* KLaO2 (#166): r2SCAN net spin moment 0.0 μB per atom
* FeNi3Si8 (#221): r2SCAN mean atomic volume 13 Å³ per atom
* rhombohedral MoB2, partner: Cu(001): r2SCAN W_adh with Cu(001) (DFT, r²SCAN) 2.64 J/m2, r2SCAN wetting ratio with Cu(001) 0.76, interfacial energy with Cu(001) (r2SCAN) 1.50 J/m2
* P-3m1 MgCl2(0001)/Fm-3m Li2Te(110) interface, fit 3: r2SCAN+rVV10 work of separation per unit area 0.131 J/m2, shortest interfacial contact distance 3.34 Å, interface dipole potential -0.227 eV
* WSSe/WS2 heterobilayer: r2SCAN+rVV10 with HSE06 band edges (remark: this method failed a lab check: barrier for holes) barrier height for holes going from WS2 to WSSe -0.607 eV
* R-3c AlF3(0001) on P21 Te2O5(001), fit 3: r2SCAN+rVV10 with HSE06 band edges barrier height for holes going from AlF3 to Te2O5 -2.88 eV, barrier height for electrons going from Te2O5 to AlF3 4.53 eV
* P6/mmm ZrB2(10-11)/Fm-3m Li3Sb(111) interface: r2SCAN+rVV10 (remark: this method failed a lab check: work of separation) work of separation per unit area 1.48 J/m2
* R-3m PtCoO2(0001)/Pm-3m LaSn3(110) interface, fit 3: r2SCAN+rVV10 work of separation per unit area 4.00 J/m2, shortest interfacial contact distance 2.53 Å, work function of PtCoO2 minus that of LaSn3 1.37 eV
* EuSi2/Si(110): r2SCAN with HSE06 band edges n-type Schottky barrier 0.590 eV, p-type Schottky barrier 0.529 eV
* Sr2SiB2O7 (#113): r2SCAN lattice mismatch strain on Si(001) (best symmetry-preserving match) 6.3 %, misfit strain for the best simple symmetry-preserving match to Si(001) 6.3 %, epitaxial strain on Si(001) (best simple match) 6.3 %
* In0.75Ga0.25As/AlAs0.375Sb0.625 on In0.75Al0.25As(001): HSE06 + spin-orbit coupling barrier height for electrons going from In0.75Ga0.25As to AlAs0.375Sb0.625 1.11 eV, barrier height for holes going from In0.75Ga0.25As to AlAs0.375Sb0.625 -0.0448 eV, calculated band gap E_g of In0.75Ga0.25As 0.415 eV, calculated band gap E_g of AlAs0.375Sb0.625 1.48 eV
* Hf3InC2 MAX phase: r2SCAN B_0 160 GPa
* Fm-3m ThN(111) on P63mc GaN(0001)A: r2SCAN+rVV10 shortest interfacial contact distance 2.28 Å, interface dipole potential -2.31 eV
* Fm-3m LiCl(100)/Pm-3m Sr3BiN(110) interface, fit 2: r2SCAN+rVV10 work of separation per unit area 0.476 J/m2, shortest interfacial contact distance 1.95 Å, interface dipole potential 0.909 eV
* Pnma CaTiO3(001)/P2_1/c LaTaO4(100) interface: r2SCAN+rVV10 work of separation per unit area 1.32 J/m2, shortest interfacial contact distance 2.27 Å, interface dipole potential -0.0266 eV
* Pm-3m KMgF3(100)/Imma Zn2SnO4(001) [spinel (100)] junction: r2SCAN+rVV10 with HSE06 band edges barrier height for holes going from KMgF3 to Zn2SnO4 -2.84 eV, barrier height for electrons going from Zn2SnO4 to KMgF3 4.15 eV
* Be2HfF8 (#126): HSE06 calculated bandgap energy 9.1 eV
* P6_3/mmc V2AlC(0001)/R-3c InF3(01-12) interface, fit 2: r2SCAN+rVV10 shortest interfacial contact distance 1.79 Å, interface dipole potential 0.0305 eV
* Fm-3m Ar(110)/F-43m ZnTe(110) junction: r2SCAN+rVV10 with HSE06 band edges barrier height for holes going from Ar to ZnTe -5.76 eV, barrier height for electrons going from ZnTe to Ar 2.62 eV
* P4/mbm Nb3Si2(100)/P6_3mc AlN(10-10) interface: r2SCAN+rVV10 (remark: this method failed a lab check: work of separation) work of separation per unit area 2.51 J/m2
* Ti6SnC3 (P63/mmc): r2SCAN net spin moment 0.0 μB per atom
* Ta5CoSi2 (I4/mcm): r2SCAN elastic shear modulus 117 GPa, Young modulus 296 GPa
* Cu(001) on TaN-ended TaN(0001) (ε-TaN structure): r2SCAN+rVV10 interface separation energy 2.30 J/m2, W_ad (capped at 2γ_metal) 2.30 J/m2, equilibrium wetting angle θ_eq 82.1 deg, interfacial spacing d 1.99 Å
* TiTa8V (#166): r2SCAN (remark: the magnetic order is undecided) highest magnetic moment on any atom 1.44 μ_B, μ_0M 0.03 T, magnitude of the spin polarization at the Fermi level 0.00 %, magnetic energy difference ΔE = E_other − E_FM (lowest-energy other order) -2 meV per magnetic atom